DFT results

HSE06 predicts that oxygen interstitial close to the amorphous ZrO₂/amorphous Al₂O₃ interface (2.6 Å deep in the a-Al₂O₃ layer measured from interface 2, with bonds to 2 Al and 1 O when charged +2, and to 3 Al when charged -2) (remark: one site in one model; a metastable level; this method missed its lab check) has an ε(+2/+1) − E_VBM, a-ZrO₂ of 1.50 eV, a conduction band minimum of amorphous ZrO₂ minus the (+2/+1) charge transition level of 3.56 eV, an ε(+2/+1) − E_VBM, a-Al₂O₃ of 1.20 eV and a conduction band minimum of amorphous Al₂O₃ minus the (+2/+1) charge transition level of 4.24 eV.